DFT results

Task: estimate the r2SCAN+rVV10 result for K₁₀H(CH₃)(CN₂)₄ [P1̄].
Answer: magnetic moment 0.00 μB/atom

Q: What does r2SCAN give for DyOF [F-43m] (remark: 4f moments left out)?
A: The magnetic moment is 0.00 μB/atom.

Q: What does r2SCAN give for SrAl₃Ge [P4/mmm]?
A: The magnetic moment is 0.00 μB/atom.

Q: What does HSEsol give for K₇Pb₄CuI₁₆ [Pm]?
A: The magnetic moment is 0.00 μB/atom.